Computed values

r2SCAN predicts that Hf4N4Sc in I4/m has a volume of 13 Å³ per atom.
r2SCAN gives Al3Mg2Pt in P63/mmc a volume of 17 Å³ per atom.
r2SCAN gives Rh4Sn4Sr3 in I-43m a volume of 24 Å³ per atom.
r2SCAN+rVV10 gives As2La2Y in P4/mbm a volume of 27 Å³ per atom.
r2SCAN+rVV10 gives LiUPuS4 in Imma a volume of 26 Å³ per atom.
r2SCAN+rVV10 predicts that RbLiGeBr4 in P21/m has a volume of 31 Å³ per atom.
r2SCAN predicts that Ge4NiRh3Y2 in P-4m2 has a volume of 17 Å³ per atom.
r2SCAN predicts that La3Cu4Ge2 in C2/m has a volume of 22 Å³ per atom.